- clean Ru(0001), H2 adsorbed on a full inhibitor layer of (diethylamino)trimethylsilane (bound by SiMe3(NEt2) → SiC7H18N* + ½ H2; 1.9 per nm²), in-plane cell area 1.57 nm²: r²SCAN+rVV10 (remark: this method missed its lab check on layers' densities and losses; includes a rearrangement of the surface; the adsorbed molecule has a nearly broken bond) adsorption energy of the intact molecule, negative when bound -0.13 eV
- methylated a-SiO2 representing SiOCH, with surface densities of 2.8 nm⁻² for Si-CH3 and 1.4 nm⁻² for OH, reaction C10H23Si* + H2 → C10H24Si + H* at a full inhibitor layer of (dimethylamino)dimethyl(octyl)silane (bound by SiMe2(nOct)(NMe2) + H* → SiC10H23* + C2H7N; 0.7 per nm²), 1.45 nm² supercell, gas pressure 10 Pa: transition-state theory on HSE06-D3(BJ)//r²SCAN+rVV10 (remark: r2SCAN+rVV10 missed its lab check on layers' densities and losses; crowded by its periodic images; one patch of a glass that a learned potential made; the slab may have a lower form) activation energy of the reaction from the adsorbed state, from the local Arrhenius slope at 250 °C 2.62 eV, log10 of the forward rate constant from the adsorbed state (s⁻¹) at 250 °C -14.2, log10 of the reverse rate constant in s⁻¹ at 250 °C -4.0, log10 of the reactive sticking probability at 250 °C -27.1
- a-HfO2 slab with 6.7 surface OH per nm², reaction Hf(NEtMe)4 → HfC12H32N4(H)* (in which the surface's O-H bond parts, with what it took from the surface in brackets; Hf(NEtMe)4 = tetrakis(ethylmethylamido)hafnium), in-plane cell area 1.19 nm²: r²SCAN+rVV10 (remark: this method missed its lab check on barriers; crowded by its periodic images; includes a rearrangement of the surface; one patch of a glass that a learned potential made) activation barrier from the adsorbed state 0.58 eV
- a-Al2O3 slab with 7.2 surface OH per nm², reaction O-H* + MoO2Cl2 → O-MoO2Cl* + HCl at a full inhibitor layer of butylsilane (bound by SiH3(nBu) + H* → SiC4H11* + H2; 2.7 per nm²), in-plane cell area 1.11 nm²: r²SCAN+rVV10 (remark: one patch of a glass that a learned potential made; the slab has a lower form) reacting H–Cl bond distance at the saddle point 1.50 Å, reacting Mo–O bond distance at the saddle point 2.26 Å, reacting O–H bond distance at the saddle point 1.28 Å, reacting Mo–Cl bond distance at the saddle point 2.96 Å
- bare Ta(110), reaction HfCl4 → HfCl3* + Cl* at a full inhibitor layer of aniline (bound by aniline → C6H6N* + ½ H2; 2.4 per nm²), 1.23 nm² cell: r²SCAN+rVV10 (remark: an unconfirmed saddle) reacting Hf–Cl bond distance at the saddle point 2.80 Å, reacting Cl–Ta bond distance at the saddle point 4.11 Å
- bare TiN(100), reaction Mo(CO)6 → Mo(CO)5* + CO* at a full inhibitor layer of bis(dimethylamino)dimethylsilane (bound by SiMe2(NMe2)2 → SiC4H12N* + C2H6N*; 1.1 per nm²), less one molecule per cell,, 1.78 nm² cell, gas at 10 Pa: transition-state theory on rev-vdW-DF2//r²SCAN+rVV10 (remark: not checked against measurements; from a constrained structure, not a true saddle; its electronic state is in doubt; with estimated vibrations) activation energy of the reaction from the adsorbed state, from the local Arrhenius slope at 250 °C 0.24 eV, log10 of the forward rate constant from the adsorbed state (s⁻¹) at 250 °C 10.8, log10 of the reverse rate constant in s⁻¹ at 250 °C 6.4, log10 of forward reaction events per site per second at 250 °C, disregarding the reverse reaction 4.2
- clean Co(0001), reaction Ru(acac)3 → C15H20O6Ru* + H* (by C-H scission; Ru(acac)3 = tris(acetylacetonato)ruthenium), in-plane cell area 1.47 nm²: rev-vdW-DF2//r²SCAN+rVV10 (remark: r2SCAN+rVV10 missed its lab check on barriers; a higher saddle may lie on the way; crowded by its periodic images; the adsorbed molecule has a nearly broken bond) activation barrier from the adsorbed state 0.92 eV
- β-Si3N4(0001) (surface groups per nm²: 6.0 Si-H, 6.0 NH), reaction N-H* + Ru(tmm)(CO)3 → N-Ru(CO)3(tmm·H)* (Ru(tmm)(CO)3 = tricarbonyl(trimethylenemethane)ruthenium), in-plane cell area 1.50 nm²: HSE06-D3(BJ)//r²SCAN+rVV10 (remark: r2SCAN+rVV10 missed its lab check on barriers) activation barrier from the adsorbed state 2.83 eV, TS energy relative to separated reactants 2.20 eV